1. wurtzite GaN with Mg on 8.33% of the cation sites and Nb on 4.17% of the cation sites, stress-free, one quasi-random Ga42Mg4Nb2N48 cell, lowest unconstrained path found for polarization reversal in 48 formula units: r2SCAN meta-GGA (remark: not checked against measurements) switching barrier 105.6 meV per formula unit
2. α-cristobalite SiO2(101) surface with a single-silanol density of 4.9 nm⁻², reaction O-H* + SiH(NMe2)3 → O-SiH(NMe2)2* + HNMe2 (first ligand exchange), surface supercell of 1.63 nm²: ωB97M-V//r2SCAN+rVV10 with a CCSD(T) cluster correction (remark: r2SCAN+rVV10 missed its lab check on barriers) activation barrier (from the adsorbed state) 0.41 eV, transition-state energy (relative to the separated reactants) -0.57 eV, reverse barrier (from the adsorbed products) 0.96 eV, overall barrier (largest rise from any state to a later one, desorption included) 0.41 eV
3. Zr-for-Hf substitution at the (010)-plane 180° ferroelectric domain wall in o-phase (Pca2_1) HfO2, with the tetragonal pattern kept and the polar layers in register, at +1% biaxial strain across the polar axis, charge 0, defect at (0, 0, 0) of the non-polar parent's cell, one defect per 53 Å² of wall, wall moving with oxygen staying in its cation tetrahedron: r2SCAN+rVV10 (remark: not checked against measurements) barrier for the wall to step through the defect (easier direction) 0.262 eV, barrier for the wall to step through the defect (harder direction) 0.291 eV, highest overall climb for the wall to pass the defect (easier direction) 0.341 eV, highest overall climb for the wall to pass the defect (harder direction) 0.343 eV, barrier for the same area of wall without the defect 0.315 eV
4. the reaction cyclo[C(C(C)(CH2))CH(O)CC(C)CHCH]* → CH2C(C)CCHCHC(C)CCHO* on Ru(0001): optB88-vdW//rev-vdW-DF2 (remark: the same calculation in rev-vdW-DF2 missed its lab check) activation barrier from the adsorbed reactant 0.58 eV